First-principles data

compound; symmetry; system; method; remark; result
clean W(110) surface after addition of 7.1 Cl/nm²; -; recoil ejection of WCl from the surface, kick along the outward normal to the group WCl as a whole with ligands that it shared with its neighbours, which has 10 W-W, 1 W-Cl and 2 Cl-W bonds to the surface and whose W lies 1.93 Å below the highest atom, 0.85 nm² cell at 0 K, one trajectory after a recoil of 12.68 eV; r2SCAN molecular dynamics; -; "net spin moment inside the atomic spheres of the WCl at 16.15 fs 0.00 Bohr magnetons; net spin moment inside the atomic spheres of the WCl at 33.79 fs 0.00 Bohr magnetons; net spin moment inside the atomic spheres of the WCl at 53.72 fs 1.95 Bohr magnetons; net spin moment inside the atomic spheres of the WCl at 76.16 fs 2.45 Bohr magnetons; net spin moment inside the atomic spheres of the WCl at 101.92 fs 3.26 Bohr magnetons; net spin moment inside the atomic spheres of the WCl at 136.14 fs 3.63 Bohr magnetons"
gas-phase dissociative ionization e⁻ + HfF4(NCMe) → HfF4 + MeCN⁺ + 2 e⁻; -; NCMe: acetonitrile; CCSD(T)//ωB97X-D3(BJ); not checked against measurements; reaction threshold energy from thermochemistry at 0 K 12.96 eV
HfB2; P6/mmm, hexagonal; cleavage along the (10-10) plane, AlB2-type structure, cut between atomic planes 0.91 Å apart, with Hf outermost on one side and B on the other; RPBE on rescaled r2SCAN geometries; not checked against measurements; "relaxed W_sep (1×1 cell, total for the two surfaces) 7.60 J m-2; unrelaxed cleavage energy (total for both faces) 8.61 J m-2; σ_max of the rigid traction–separation curve (estimated at the r²SCAN peak position) 54.1 GPa"
TiC; Fm-3m, cubic; Re-on-Ti substitution; DFT-r2SCAN; not checked against measurements; heat of solution of rhenium (references: bulk Re and bulk Ti) 2.01 eV
gas-phase dissociation BCl2(NMe2)⁺ → BCl2 + NMe2⁺ (rearranged); -; -; ωB97M-V//ωB97X-D3(BJ); not checked against measurements; fragmentation energy at 0 K 2.08 eV
hydroxylated α-cristobalite SiO2(101) (single silanols, 4.9 OH/nm²); -; "surface O atom (bonded to H and Si, and to La of the adsorbate; donating an H bond to O; 0.1 Å above the adsorbate-free surface's top heavy atom) beside intact adsorbed La(iPrCp)3, coverage 0.61 per nm²"; r2SCAN+rVV10; -; "O–H bond length 0.97 Å; O–Si bond length 1.65 Å; surface–adsorbate O–La bond length 2.66 Å; H-to-acceptor separation in the H bond donated to oxygen 2.24 Å"
Si; -; complex of a substitutional S impurity and a substitutional Pt impurity, net spin 1 μB at charge +1 and 2 μB at charge 0; DFT-r2SCAN; "the spin is unsure; this method missed its lab check"; "(0/+) defect level above the top of the valence band 0.48 eV; (0/+) defect level below the bottom of the conduction band 0.29 eV"
polar orthorhombic (Pca21) ZrO2 with Ce on 6.25% of the cation sites; -; clamped to the polar phase's (111) plane at +1% biaxial strain, in its own lowest orientation, one quasi-random Zr30Ce2O64 cell; r2SCAN+rVV10; not checked against measurements; "min(a_pc, b_pc, c_pc) 5.111 Å; pseudocubic lattice parameter b_pc, with a_pc ≤ b_pc ≤ c_pc 5.129 Å; length of the longest pseudocubic cell edge 5.310 Å"
SiH2I2* → SiHI2* + H* on Si-terminated PtSi(011) (b < a < c) with 10.1 F nm⁻² preadsorbed; -; 1.58 nm² cell; harmonic transition-state theory on optB88-vdW//rev-vdW-DF2; "the same calculation in rev-vdW-DF2 missed its lab check on clean surfaces' barriers; the layer has a lower arrangement that the search missed; the surface itself rearranges; counts from the reactant's rearranged layer; the top may be too high, as its layer is in a higher form than the reactant's; may include a further rebuilding of the surface; any barrier to entering the layer is left out"; common logarithm of the reaction probability per surface collision from the gas phase at 300 °C, layer blocking not included -3.3
OOH(ad) on an Ir(111) slab preloaded with 1.9 C5H4Et groups per nm²; -; 1.61 nm² cell; rev-vdW-DF2; "this method missed its lab check on clean surfaces; an adsorbed state may be short-lived"; energy of formation from H2O(g) and H2(g) 3.01 eV
AlN(0001) with 3/4 ML of F (1 ML = one per top-layer Al atom); -; "O atom (bonded to H and C, and to Al of the surface; donating an H bond to F) of intact adsorbed acetic acid, coverage 1.00 per nm²"; r2SCAN on r2SCAN+rVV10 geometries; "the slab has an unscreened polarization field; a bond of the surface opens"; "ground-state Bader charge of O -1.34 e; QTAIM charge of O in the presence of the core hole, including the hole's charge -0.82 e; Bader electrons gained by the adsorbate upon core-hole creation (overestimates the charge transfer) 0.19"
interstitial O near the a-Al2O3/a-InGaZn4O7 interface; -; 0.7 Å into the amorphous Al2O3 from interface 1, bonded to 1 Al + 3 Zn at charge +1, bonded to 1 Al + 1 Ga + 1 Zn at charge -2; DFT-HSE06; one site in one model; "total spin magnetisation in charge state -1 1 Bohr magnetons; shortest bond length of the O atom, to Al, charge state -1 1.786 Å; IAO partial charge on O (charge state -1) -0.96 e; maximum on-site spin moment from Hirshfeld partitioning, on O, charge state -1 0.46 Bohr magnetons"
beta-Ga2O3; -; Ta-on-Ga substitution, charge +1, spin 1/2, on the Ga site with 6 O at a mean 2.00 Å, about Cs symmetry, nucleus: O with 4 Ga at 1.87 to 2.09 Å, 3.66 Å from the atom with the most spin, mean of 2 alike; DD-PBE0 on HSE06 geometries; sensitive to the k-mesh; "¹⁷O isotropic hyperfine coupling constant -5.20 MHz; electron–nuclear dipolar coupling constant T for ¹⁷O (A∥ = A_iso + 2T) -0.64 MHz; quadrupolar coupling constant χ of oxygen-17 -2.40 MHz; atomic spin population (Voronoi partitioning) 0.004 electrons"
a-In–Ga–Zn–O with cation ratio In:Ga:Zn = 3:2:1; -; "O atom (bonded to 3 In and 1 Zn; 2.80 Å from the defect) at an O vacancy holding two H (charge 0; as two H on metals; the missing O was bonded to 2 In, 1 Ga and 1 Zn; nearest metals Zn at 1.7 Å, Ga at 2.0 Å, In at 2.8 Å, In at 2.8 Å and In at 3.2 Å)"; LAK on r2SCAN geometries; "such values missed their lab check; a learned potential made the glass; includes a lasting rearrangement of the glass; the sign means little, as η is near 1"; ¹⁷O QCC (C_Q) 1.80 MHz
carbon substituting for oxygen together with added hydrogen near the amorphous HfO2/amorphous In3GaZn2O8 interface; -; 2.5 Å into the amorphous In3GaZn2O8 from interface 1; DFT-r2SCAN; "one site in one model; a metastable level in HSE06; the glass itself may hold the carrier; the same calculation in HSE06 missed its lab check"; 0/-1 trap level above the valence band edge of amorphous In3GaZn2O8 0.96 eV
gaseous ZnEt2(AsH3); -; name: (arsine)diethylzinc; G0W0@ωB97X-D3(BJ)//ωB97X-D3(BJ); not checked against measurements; "binding energy of occupied level 8, counted from the highest, with levels of like energy grouped 14.2 eV; binding energy of occupied level 9, counted from the highest, with levels of like energy grouped 14.6 eV; binding energy of occupied level 10, counted from the highest, with levels of like energy grouped 14.6 eV; binding energy of occupied level 11, counted from the highest, with levels of like energy grouped 15.9 eV; binding energy of occupied level 12, counted from the highest, with levels of like energy grouped 16.0 eV; binding energy of occupied level 13, counted from the highest, with levels of like energy grouped 19.4 eV"
zincblende BN; -; complex of H at an interstitial site and a N monovacancy, charge +1, spin 1/2, about C3v symmetry, nucleus: B with 3 N at 1.49 to 1.51 Å, 1.98 Å from the atom with the most spin, mean of 3 alike; DFT-HSE06; -; "C_Q(¹¹B) 2.87 MHz; nuclear quadrupole coupling asymmetry η 0.08; atomic spin population (Voronoi partitioning) 0.155 electrons; integrated s spin density inside the atomic PAW sphere 0.012 electrons; local p-channel spin population (PAW-sphere projection) 0.085 electrons"
tetragonal SrTiO3(001) with a SrO top layer, initially bare, after 14.9 HF per nm² are adsorbed; -; 1.21 nm² cell; r2SCAN+rVV10; a rebuilt layer, which a real surface needn't reach; "mean QTAIM (Bader) atomic charge in the starting surface, surface O subsequently bonded to 1 added H -1.34 e; mean atoms-in-molecules (AIM) Bader charge after the modification for surface O having 1 added H in its coordination shell -1.36 e; mean length of the intact back bonds to Sr, Ti before the modification (surface O bonded to 1 H of the added atoms) 2.270 Å; mean length of the intact back bonds to Sr, Ti after the modification (surface O bonded to 1 H of the added atoms) 2.448 Å"
Cr at the coincidence-site interface formed by Mo(110) and 3C-SiC(111) with Si termination; -; one solute atom per 0.84 nm², matched at 6:5 surface cells, rotated by 19.5°, SiC strained by 2.3% and 0.2%; DFT-r2SCAN; "not checked against measurements; an idealized interface, with no sites tried inside the SiC; includes a transfer of charge that parted faces wouldn't have"; solute free-surface segregation energy, SiC fracture surface vs bulk Mo substitutional site (negative if favourable) -0.52 eV
Li-Ta co-doped h-BN-like GaN (12.5% Li, 12.5% Ta of cation sites), constrained to be planar; -; stress-free, one quasi-random Ga36Li6Ta6N48 cell; DFT-PBEsol; not checked against measurements; "lattice constant a 3.358 Å; c 4.643 Å"
clean RuAl(110) surface with an adsorbed Co_2 cluster; -; lowest form found, unreacted with the surface; DFT-PBEsol; the same calculation in r2SCAN+rVV10 missed its lab check; "energy per atom to break the cluster up completely into isolated adatoms on the surface -0.01 eV; binding energy of one atom to the rest of the adsorbed cluster, relative to an isolated adatom (positive if bound) -0.02 eV; energy per metal atom referenced to the bulk phase of the metal 1.11 eV; E_b = (E_slab + n E_atom − E_cluster/slab)/n 4.71 eV"
Al3Ir; P63/mmc; free-standing 0.92 nm diameter [10-10] nanowire, 32 atoms per repeat, as Al24Ir8, 300 K, current along the wire; DFT-r2SCAN; "not checked against measurements; partly reconstructed from the ideal cut"; "G_ball 3.00 G₀; ballistic conductance per unit cross-sectional area 0.352 ×10¹⁵ S/m²; area-normalized ballistic conductance relative to bulk 1.51; electrical conductivity normalized to the bulk value for the same constant relaxation time 0.838"
amorphous In-Ga-Zn oxide (In:Ga:Zn = 5:1:6); -; "In atom (bonded to 5 O; 2.61 Å from the defect) at interstitial H (charge +1; as a hydroxyl; nearest metals Zn at 2.2 Å, In at 2.5 Å, Zn at 2.5 Å, In at 2.5 Å and In at 2.6 Å)"; DFT-r2SCAN; "not checked against measurements; a learned potential made the glass; without the cell's charged background, about 0.2 eV higher per unit of positive charge; with the core hole its sign may differ"; "initial-state chemical shift of the In 1s binding energy from its mean in the defect-free film 0.16 eV; In 1s binding energy shift in the initial-state approximation, relative to the same atom without the defect 0.21 eV"
HfZrO4; Pc, monoclinic; Ge-on-Hf substitution, net spin 1 μB at charge -1 and 0 μB at charge -2; HISS; one charge is never the lowest (negative U); "total mass-weighted distortion ΔQ (-1/-2) 2.19 amu^½ Å; max. atomic displacement, -1/-2 0.15 Å"
a-In–Ga–Zn–O with cation ratio In:Ga:Zn = 2:1:3; -; "O atom (bonded to 2 In and 1 Zn; 3.45 Å from the defect) at interstitial H (charge +1; as a hydroxyl; nearest metals In at 2.6 Å, Ga at 2.6 Å, In at 2.7 Å, In at 3.1 Å and In at 3.2 Å)"; HSE06 on r2SCAN geometries; "such values missed their lab check; a learned potential made the glass; includes a lasting rearrangement of the glass"; ¹⁷O QCC (C_Q) 5.89 MHz
(110)-oriented InP with a clean surface; -; etch step COF2(g) → COF (on 1 P) + F (on 1 In) (COF2 breaking its C-F bond), 1.47 nm² cell; HSE06-D3(BJ)//r2SCAN+rVV10; "not checked against measurements; the path starts from an adduct; the saddle covers only a later part of the step; the saddle covers only part of the step"; E_b,rev 0.53 eV
surface reaction *HCl → *Cl + *H on the Rh(211) surface already carrying 5.6 chlorine atoms per nm²; -; 1.07 nm² cell; r2SCAN+rVV10//rev-vdW-DF2; "not checked against measurements; the slab's lower magnetic state isn't used"; reaction energy E_rxn, non-interacting separate adsorbates -0.67 eV
a-In–Ga–Zn–O with cation ratio In:Ga:Zn = 3:1:1; -; "In atom (bonded to 6 O; 3.76 Å from the defect) (the higher in shift of 2 such) at an O vacancy holding two H (charge 0; as two H on metals; the missing O was bonded to 4 In; nearest metals In at 2.1 Å, In at 2.2 Å, In at 2.4 Å, In at 2.6 Å and In at 3.8 Å)"; DFT-r2SCAN; "not checked against measurements; a learned potential made the glass; the structure isn't a minimum in HSE06; with the core hole its sign may differ"; "initial-state chemical shift of the In 1s binding energy from its mean in the defect-free film 0.21 eV; In 1s binding energy shift in the initial-state approximation, relative to the same atom without the defect 0.16 eV"
polar o-phase Hf0.5Zr0.5O2 (Pca2_1) doped with Ca on 3.12% of cation sites, with 1.56% of the O sites vacant for charge compensation and a further 1.56% vacant uncompensated; -; stress-free, one quasi-random Zr16Hf15CaO62 cell; r2SCAN+rVV10; -; "average transverse effective charge Z*_T of Ca 2.53 e; average transverse effective charge Z*_T of Hf 5.26 e; average transverse effective charge Z*_T of Zr 5.17 e; average transverse effective charge Z*_T of O -2.65 e"
LaF3(0001); -; ligand transfer F* + SiFCl3 → Cl* + SiF2Cl2, which hands Cl to a top La atom (originally bonded to 9 F), 1.33 nm² cell; rev-vdW-DF2//r2SCAN+rVV10; "r2SCAN+rVV10 missed its lab check on barriers; a lower path may exist; other bonds change too"; "activation barrier relative to the adsorbed state 0.39 eV; transition-state energy relative to the separated reactants -0.15 eV; backward barrier from the adsorbed product state 0.77 eV"
a-In–Ga–Zn–O with cation ratio In:Ga:Zn = 1:4:1; -; Ga atom (bonded to 5 O at 1.84 to 2.18 Å), defect-free, quenched sample 3; DFT-r2SCAN; "such values missed their lab check; a learned potential made the glass"; "⁷¹Ga QCC (C_Q) 16.5 MHz; asymmetry parameter of the nuclear quadrupole interaction 0.55"
amorphous In-Zn-O with In:Zn = 1:1; -; "H atom (neighbours In at 1.79 Å (which has 5 O); nearest O at 2.86 and 2.91 Å) at interstitial H (charge -1; as H on metal; nearest metals In at 1.8 Å, Zn at 2.6 Å, In at 3.1 Å, Zn at 3.1 Å and Zn at 3.1 Å)"; LAK on r2SCAN geometries; "such values missed their lab check, which had only other elements; a learned potential made the glass; usually not the lowest form at this charge"; "quadrupolar coupling C_Q(²H) 0.053 MHz; asymmetry parameter of the nuclear quadrupole interaction 0.03"